Computed values

crystal & symmetry & case & theory & calculated E_gap [eV] \\
\hline
Rb2KAu3Bi2 & R-3m & at 2 GPa & TASK & 1.50 \\
EuInAlGe₂ & P3m1, trigonal & - & r²SCAN & 0.00 \\
AgHg₂GaTe₄ & I4̄2m, tetragonal & +2.4% biaxial strain in the (001) plane & HSEsol & 0.49 \\
Ba₂LaZrO₆ & C2/m, monoclinic & at 8 GPa & r²SCAN & 0.00 \\